free-standing (010) slab of polar orthorhombic (Pca21) HfO2 with 6 cation layers, P ∥ c, 2 × (O → 2 F) per face, 26 Å² cell / LDA on r²SCAN+rVV10 geometries (remark: not checked against measurements) / surface energy σ (mean of both faces, relative to the crystal and free HF and H2O at 0 K) -1.1 J m-2 / E − E_ref (ref.: bulk monoclinic P21/c with isolated HF and H2O at 0 K) -252.8 meV per cation / total energy of the corresponding bulk phase relative to the bulk m-phase (P21/c) 48.6 meV per cation / ΔE per O → 2 F exchange vs. the bare slab (HF in, H2O out, negative if favorable) -2.655 eV / magnitude of the vacuum-level step across the film 0.00 eV
vacuum-separated ZrO2 (-111) slab containing 5 cation layers and constructed from the monoclinic structure (space group P21/c), HCl coverage of 3 per 44 Å² on each side / one-shot HSE06 on r²SCAN+rVV10 orbitals and geometries (remark: not checked against measurements) / surface energy σ (mean of both faces, relative to the crystal and free HCl at 0 K) -0.3 J m-2 / formation energy relative to monoclinic P21/c bulk and gas-phase HCl at 0 K -69.5 meV per cation / adsorption energy per HCl relative to the bare film (negative if favorable) -1.195 eV
a free-standing (001) film of 6 cation layers cut from polar orthorhombic (Pca21) Hf0.5Zr0.5O2, polar axis c, Hf and Zr in alternate planes, 1×2 cell, with 2 × (OH⁻ added on the positive face and H⁺ added on the negative face) per 53 Å² cell / r²SCAN+rVV10 (remark: not checked against measurements) / surface energy σ (mean of both faces, relative to the crystal and free H2O at 0 K) 1.4 J m-2 / formation energy relative to monoclinic P21/c bulk and gas-phase H2O at 0 K 420.3 meV per cation / total energy of the corresponding bulk phase relative to the bulk m-phase (P21/c) 39.3 meV per cation
freestanding (110)-oriented rutile SnO2 (P42/mnm) film 4 cation layers thick, 2×1 slab, coverage of 1 NH3 per 43 Å² on each face / one-shot HSE06 on r²SCAN+rVV10 orbitals and geometries (remark: not checked against measurements) / surface energy σ (mean of both faces, relative to the crystal and free NH3 at 0 K) 0.6 J m-2 / E_rel (refs. bulk P42/mnm rutile and free NH3, 0 K) 214.3 meV per cation / adsorption energy per NH3 relative to the bare film (negative if favorable) -1.546 eV
isolated slab of 5 cation layers cleaved from bulk brookite TiO2 parallel to (010), Miller indices referred to a 9.2 × 5.4 × 5.1 Å cell, clean surface / PBEsol on r²SCAN+rVV10 geometries (remark: not checked against measurements) / surface energy σ (mean of both faces) 0.9 J m-2 / magnitude of the vacuum-level step across the film 0.00 eV
(110)-cut slab of B1-MgO (Fm-3m) with 9 cationic layers and vacuum on both sides, uncovered surfaces / PBEsol on r²SCAN+rVV10 geometries (remark: not checked against measurements) / surface energy σ (mean of both faces) 2.4 J m-2 / energy relative to the bulk rock salt (Fm-3m) phase 406.8 meV per cation / magnitude of the vacuum-level step across the film 0.00 eV